First-principles data

Formula	Symmetry	Case	Method	Magnetic moment [μB/atom]
ScFeC₂(100) surface	No. 129	6.6 Å slab	r2SCAN meta-GGA	0.58